Within PBEsol, Ca2Mg3Pd2 in C2/m (+2% biaxial strain in the (001) plane) is found to have a lowest zone-center optical phonon frequency (negative if imaginary) of 75.74 cm-1.
Pb4CdSTe4 in R-3m was studied in PET-OMAD-S (machine-learned potential), where its lowest zone-center optical phonon frequency (negative if imaginary) equals 30.69 cm-1.
Within PBEsol, paramontroseite VO2 (+2.4% biaxial strain in the (010) plane, other dimensions held) is found to have a lowest zone-center optical phonon frequency (negative if imaginary) of 58.55 cm-1.
VPdSb in F-43m (at 2.5 GPa) was studied in HSE06, where its lowest zone-center optical phonon frequency (negative if imaginary) equals 176.6 cm-1.